Q: What does r2SCAN give for chalcopyrite SnCdP₂?
A: The crystal density is 4.77 g/cm^3, the decomposition energy ΔEd (compound minus competing phases) is -27 meV per atom and the E_coh per atom is 2.95 eV/atom.
As measured, it has a density of 4.86 g/cm³ (chalcopyrite, from lattice constants).

Task: estimate the r2SCAN result for CaCu5-type Ni₅La.
Answer: crystal density 8.57 g/cm^3, decomposition energy ΔEd (compound minus competing phases) -43 meV per atom, E_coh per atom 4.75 eV/atom and total density of states (TDOS) at EF 0.70 per eV per atom
Experimentally, it has a density of 8.3 g/cm³.

Task: estimate the rev-vdW-DF2 result for hcp Sc (space group P63/mmc).
Answer: crystal density 3.12 g/cm^3, decomposition energy ΔEd (compound minus competing phases) 0 meV per atom and total density of states (TDOS) at EF 1.98 per eV per atom
In experiments on it, the density is 2.989 g/cm³ (α, 273 K).

Task: estimate the r2SCAN result for the cerium copper germanide Ce₃Cu₄Ge₄ (space group Immm).
Answer: crystal density 7.72 g/cm^3, decomposition energy ΔEd (compound minus competing phases) 24 meV per atom, E_coh per atom 4.52 eV/atom and total density of states (TDOS) at EF 0.65 per eV per atom

Task: estimate the r2SCAN result for Sr3Ag4Sb4 (space group Immm).
Answer: crystal density 6.75 g/cm^3, decomposition energy ΔEd (compound minus competing phases) 14 meV per atom, E_coh per atom 3.16 eV/atom and total density of states (TDOS) at EF 0.15 per eV per atom

Q: What does r2SCAN give for TiNb4In (space group C2/m)?
A: The crystal density is 8.05 g/cm^3, the decomposition energy ΔEd (compound minus competing phases) is 89 meV per atom, the E_coh per atom is 5.48 eV/atom and the total density of states (TDOS) at EF is 1.00 per eV per atom.

Task: estimate the r2SCAN result for the lead indium oxide PbInO₂ (space group R3̄m).
Answer: crystal density 8.84 g/cm^3, decomposition energy ΔEd (compound minus competing phases) 77 meV per atom, E_coh per atom 4.12 eV/atom and total density of states (TDOS) at EF 0.10 per eV per atom

Q: What does r2SCAN+rVV10 give for Sc5Te4 (space group I4/m)?
A: The crystal density is 5.06 g/cm^3, the decomposition energy ΔEd (compound minus competing phases) is 66 meV per atom, the E_coh per atom is 4.59 eV/atom and the total density of states (TDOS) at EF is 0.69 per eV per atom.